Calculated properties

Task: estimate the r2SCAN meta-GGA result for Ca2Cu2Ag (space group C2/c).
Answer: real dielectric function ε1(633 nm) -10 and dielectric loss factor ε″ at 633 nm wavelength 9.3

Q: What does r2SCAN meta-GGA give for tetragonal Pt5CdAs (space group P4/mmm, no. 123)?
A: The mean Bader charge on platinum atoms is -0.25 e, the mean Bader charge on cadmium atoms is 0.79 e and the mean Bader charge on arsenic atoms is 0.47 e.

Q: What does r²SCAN+rVV10 give for monoclinic Ba3Bi2Sb4 (space group C2/m, no. 12)?
A: The closest Sb–Sb contact distance is 2.93 Å, the Bi–Sb nearest-neighbor distance is 3.05 Å and the Ba–Sb nearest-neighbor distance is 3.59 Å.

Q: What does r2SCAN meta-GGA give for monoclinic NaCoTiSe3 (space group P2_1/m, no. 11)?
A: The me* is 0.97 mₑ.